## amorphous InGaZnO4 (a-InGaZnO4), Zn atom (bonded to 4 O; 3.84 Å from the defect) at interstitial H (charge +1; as a hydroxyl; nearest metals Zn at 2.5 Å, Zn at 2.5 Å, In at 2.6 Å, Zn at 2.7 Å and Ga at 3.1 Å)
LAK on r2SCAN geometries results
remark: such values missed their lab check; a learned potential made the glass; includes a lasting rearrangement of the glass
⁶⁷Zn quadrupole coupling constant (C_Q): 23.2 MHz